First-principles data

orthorhombic Fe3 Mn3 Ni1 Pd1 (space group Cmcm); DFT (PBEsol); longest Ni–X distance (X = first-shell neighbor) 2.439 Å
tetragonal Se2 Sn1 Sr1 (space group P4/mmm); vdW-DF; cell volume per atom 31.4 Å^3/atom
cubic As1 Au1 P1 (space group P213); SOGGA; heat of formation -0.01 eV per atom
Ba6Bi3N2 (space group I4/mmm), +2% uniaxial strain along [110], other dimensions held; DFT (r2SCAN); calculated E_gap 0.00 eV